{"compound": "CHCCHCHCCH* on Rh(100)", "method": "detailed balance with unit sticking on rev-vdW-DF2", "remark": "this method missed its lab check on binding energies", "log10 of the desorption rate constant in s⁻¹ (200 °C)": -50.0, "log10 of the desorption rate constant in s⁻¹ (300 °C)": -37.6, "log10 of the desorption rate constant in s⁻¹ (400 °C)": -29.0}
{"compound": "AlH(CH3)Cl/NiAl(100) (Al-terminated)", "method": "detailed balance with unit sticking on RPBE//rev-vdW-DF2", "remark": "the same calculation in rev-vdW-DF2 missed its lab check on binding energies", "log10 of the desorption rate constant in s⁻¹ (200 °C)": -1.5, "log10 of the desorption rate constant in s⁻¹ (300 °C)": 1.8, "log10 of the desorption rate constant in s⁻¹ (400 °C)": 4.0}
{"compound": "ZrCp2Cl2 adsorbed on Al-terminated D023-ZrAl3(110)", "method": "detailed balance with unit sticking on optB88-vdW//rev-vdW-DF2", "remark": "the same calculation in rev-vdW-DF2 missed its lab check on binding energies", "log10 of the desorption rate constant in s⁻¹ (200 °C)": 6.3, "log10 of the desorption rate constant in s⁻¹ (300 °C)": 8.2, "log10 of the desorption rate constant in s⁻¹ (400 °C)": 9.5}
{"compound": "NH3/Ni2Al3(10-11) (Al-terminated)", "method": "detailed balance with unit sticking on RPBE//rev-vdW-DF2", "remark": "the same calculation in rev-vdW-DF2 missed its lab check on binding energies", "log10 of the desorption rate constant in s⁻¹ (200 °C)": 8.0, "log10 of the desorption rate constant in s⁻¹ (300 °C)": 9.2, "log10 of the desorption rate constant in s⁻¹ (400 °C)": 10.0}